Computed values

LAK on r2SCAN geometries gives an O atom (bonded to 2 In and 1 Ga; 3.98 Å from the defect) at an O vacancy (charge 0; the missing O was bonded to 2 Ga and 1 Zn; nearest metals Ga at 1.3 Å, Zn at 1.9 Å, Ga at 2.5 Å, Ga at 3.1 Å and Zn at 3.4 Å) in amorphous InGaZnO4 (remark: such values missed their lab check; a learned potential made the glass) a nuclear quadrupole coupling constant C_Q of ¹⁷O of 3.65 MHz.